First-principles data

SiC (space group F-43m), C-site N in the core of the 30° C-core Shockley partial, Burgers vector 1/6⟨112⟩, line along ⟨110⟩, glide plane (111), core structure: glide set, with its core atoms paired along the line, one defect per 12.3 Å of line by r2SCAN -> distance between nitrogen and its closest atom in the bulk, charge +1 1.91 angstrom, Löwdin partial charge of N in the bulk for the +1 charge state -0.86 e